Crystal & Space group & Theory & Bulk modulus B$_0$ [GPa] & observed \\
\hline
Cs2Rb2KNa3S4 & Fmm2 & MACE-MPA-0+D3(BJ) (machine-learned potential) & 21 & - \\
monoclinic In$_2$TaNbO$_8$ & P2 & HSE06 & 189 & - \\
tetragonal BaPtPb$_3$ & I4mm & optB88-vdW & 45 & - \\
orthorhombic NbRuRhPt & Pmmm & PBEsol & 294 & - \\
tetragonal Ti$_5$CuAl$_4$ & P4/mmm & PET-OMat-S (machine-learned potential) & 111 & - \\
tetragonal In$_2$BSb$_3$ & I-4m2 & PET-OMAD-S (machine-learned potential) & 55 & - \\
monoclinic CdHgZn$_2$S$_4$ & Cm & Stillinger-Weber (force field) & 78 & - \\
trigonal VSnS$_2$Se$_2$ & P-3m1 & rVV10 & 39 & - \\
Ca2HfTaN4 & P2/m & MACE-MPA-0 (machine-learned potential) & 172 & - \\
tetragonal Mg$_2$AuNi & P4/mmm & PBEsol & 95 & - \\
tetragonal Ti$_5$Ir & P4/mmm & PBEsol & 142 & - \\
tetragonal Sc$_3$CoPd$_2$ & P4/mmm & SevenNet-0 (machine-learned potential) & 117 & - \\
rhombohedral AgInTe$_2$ (silver indium telluride) & R3m & PET-OMat-S (machine-learned potential) & 33 & AgInTe2 (chalcopyrite, I-42d): bulk modulus 29.6 GPa \\
rhombohedral AgCuAl$_2$ & R3m & PBEsol & 113 & - \\
YLu2TaO7 & Cmcm & SevenNet-l3i5 (machine-learned potential) & 167 & - \\
tetragonal Ag$_2$GeS$_4$Zn & I$\bar{4}$2m & PET-OMat-S (machine-learned potential) & 59 & - \\
tetragonal ordered Sr$_{1.5}$Ca$_{0.5}$Cu & P4/mmm & HSE06 & 19 & - \\
tetragonal Nb$_2$Mo$_2$VCr$_3$C$_4$ & I4mm & SevenNet-0 (machine-learned potential) & 279 & - \\
monoclinic Li$_2$MgI$_4$ & C2/m & LC-ωPBE & 16 & - \\
orthorhombic InAl$_3$AsSb$_3$ & Amm2 & PET-MAD-S 1.6 (machine-learned potential) & 52 & - \\
cubic RhSn$_2$ & Fm-3m & PBEsol & 115 & - \\
orthorhombic W$_2$Ru$_3$Ir$_3$ & Amm2 & PET-OMAD-S (machine-learned potential) & 337 & - \\
hexagonal ScHfC$_2$ & P6$_3$/mmc & PBEsol & 198 & - \\
monoclinic Lu4N2TeSSe & Cm, monoclinic & PET-MAD-S 1.6 (machine-learned potential) & 69 & - \\